ωB97M-V//r²SCAN+rVV10 gives a full inhibitor layer of acetylacetone (enol) (bound by Hacac + OH* → C5H7O2* + H2O) on a-HfO2 (6.7 OH/nm²) (1.19 nm² cell, 3.3 molecules per nm²) (remark: r2SCAN+rVV10 missed its lab check on layers' densities and losses; one patch of a glass that a learned potential made) a mean ΔEr per molecule of -0.73 eV and a ΔE for re-adding the most weakly bound molecule to the layer of -0.55 eV.